Simulation summary

compound & space group & system & method & remark & result \\
\hline
MoW$_{2}$Ta & F-43m, #216 & - & PBEsol & - & bulk modulus 285 GPa \\
ScInF4 & P-1 & Ti substituting for Sc, 1 in 6 & PBEsol & doubtful: it relaxed to a cell whose proportions differ from the given one's by over 8% & substitution energy 2.60 eV \\
Ga$_{7}$As$_{3}$Sb$_{4}$ & Cm, #8 & lead-for-gallium substitution (site 5 of 7), 1 out of 21 & HSE06 & - & substitution energy 1.64 eV \\
Ga$_{3}$PdLa$_{3}$Ge$_{2}$(10-10) surface & P-62m, #189 & 12.5 Å thick & r2SCAN & - & surface energy 0.84 J/m² \\
WMoS2Se2 & C2/m & - & rVV10 & - & formation energy -0.72 eV per atom \\
Cu3Au-type Cu$_{3}$Pt & - & arsenic-for-copper substitution, 1 out of 24 & HSE06 & - & substitution energy -0.65 eV \\
Ni$_{2}$LaGeN & Cmcm, #63 & - & PET-OMat-S (machine-learned potential) & - & lowest optical phonon at the zone centre (negative if imaginary) 96.56 cm⁻¹ \\
Al$_{3}$In$_{2}$N$_{5}$ & I-4m2, #119 & carbon-for-nitrogen substitution (site 3 of 3), 1 out of 25 & r2SCAN & - & net spin moment of the cell 1 μB; largest spin moment on one atom 0.401 μB \\